PBE+D3(BJ) predicts that a neutral Al antisite on the Ga site in orthorhombic GaAl2N3 (Cmc21, orthorhombic) (relative to the pure elements, supercell of 24 atoms) (remark: doubtful: it includes the strain energy of another functional's geometry) has a defect formation energy of -1.9 eV. DFT-LDA gives monoclinic LiSn (P2/m, monoclinic) (remark: doubtful: it includes the strain energy of another functional's geometry) an energy of formation of -0.4 eV/atom. In experiments on LiSn (ζ), the formation enthalpy is -0.364 eV/atom. DFT (r2SCAN) gives a 2D sheet of orthorhombic WMoO6 (Pmn21, orthorhombic) (1 layer thick) (remark: doubtful) an electron affinity of 7.0 eV. DFT (PBEsol) predicts that orthorhombic AuGa(001) (Pnma, orthorhombic) (12.7 Å thick layer) has a density of states within about 0.2 eV of the Fermi level of 0.342 states/eV per atom. MACE-MPA-0+D3(BJ) (machine-learned potential) gives a Sb atom occupying a Se lattice site (site 2 of 4) in trigonal MoWSe4 (P-3m1, trigonal) (substitution level 1/24) a substitution energy of 1.8 eV. DFT (PBEsol) predicts that the (001) surface of rutile HfO2 (P42/mnm) (4.8 Å film) has a surface energy of 2.4 J/m2. PET-OMAD-S (machine-learned potential) gives RuIr (P-6m2) an energy of formation of 0.0 eV/atom. HSE06@PBE predicts that the (11-20) surface of akimotoite (MgSiO3) (R-3) (9.6 Å film) has an ionization energy of 8.1 eV. DFT (PBE) predicts that orthorhombic HfTiN(100) (Pmn21, orthorhombic) (4.7 Å thick layer) has a density of states within about 0.2 eV of the Fermi level of 1.017 states/eV per atom. DFT (PBEsol) predicts that quartz (silicon(IV) oxide) (P3221, trigonal) has a calculated band gap of 5.7 eV. As measured, SiO2 (P3221) has a band gap of 9.0 eV (quartz, approximate). rev-vdW-DF2 predicts that B2 YRh (Pm-3m) has a calculated band gap of 0.0 eV. DFT (PBEsol) predicts that monoclinic SnGeSi(001) (C2/m, monoclinic) (5.3-Å-thick slab passivated with hydrogen) has a surface energy relative to the bulk and H2 molecules of 0.543 J/m². DFT (r2SCAN) predicts that monoclinic Na3In2CoO6 (C2/m, monoclinic) has a volume of 11 Å³/atom. DFT (PBE) gives monoclinic GeSiO4(010) (P21/c, monoclinic) (8.7 Å thick layer) a surface energy of 0.8 J/m2. DFT (r2SCAN) gives monoclinic nickel trialuminide(010) (C2/m, monoclinic) (4.2 Å thick layer) (remark: doubtful: the average over energy may be far from the value at the Fermi level itself, and can even change the other way) a density of states within about 0.2 eV of the Fermi level of 0.446 states/eV per atom. DFT (PBE) gives a neutral Mo interstitial in orthorhombic WMo3S8 (Pmm2, orthorhombic) (relative to the pure elements, supercell of 24 atoms) (remark: doubtful: it includes the strain energy of another functional's geometry) a defect formation energy of 2.8 eV.